Computed values

1. tetragonal Mg2Zn3S4Se (I-4m2), (100) slab, film thickness 5.8 Å: PET-MAD-S 1.6 (machine-learned potential) surface energy per unit area 0.60 J/m2
2. tetragonal SrNbIr (P4/nmm), (100) slab, film thickness 4.5 Å: r2SCAN+D3(BJ) surface energy per unit area 1.45 J/m2